Formula & Case & Theory & Remark & Result \\
\hline
the reaction Ru(CH3CH(CH2)CH3)F4* → RuF4* + CH3CH(CH2)CH3* on Al-terminated RuAl(100) & - & harmonic transition-state theory on r²SCAN+rVV10//rev-vdW-DF2 & the same calculation in rev-vdW-DF2 missed its lab check on barriers; only an estimate, as no saddle converged & log10 of the forward rate constant in s⁻¹ (200 °C) -2.3; log10 of the forward rate constant in s⁻¹ (300 °C) 0.6; log10 of the forward rate constant in s⁻¹ (400 °C) 2.6; log10 of the backward rate constant in s⁻¹ (300 °C, per site at unit coverages) -2.0 \\
Hf(OMe)4 adsorbed on amorphous SiO2 with 4.1 Si-CH3 per nm² & coverage 0.69 × 10¹⁴ cm⁻², molecular state & RPBE-D3//r²SCAN+rVV10 & not checked against measurements; one small patch, and a learned potential made the glass; counts from the monomer, though the vapour can be largely dimers & adsorption energy (negative if bound) -0.48 eV \\